| crystal | symmetry | case | method | adsorption energy of intact N₂ (RPBE) [eV] |
|---|---|---|---|---|
| LaCuSi | I41md | (112) surface | RPBE | -0.13 |
| Ir1 Sn1 Zr1 (11-21) surface | P-62m, No. 189 | - | RPBE | -0.42 |
| Nd1 Ru1 Si2 (100) surface | P2₁/m, No. 11 | - | RPBE | -0.24 |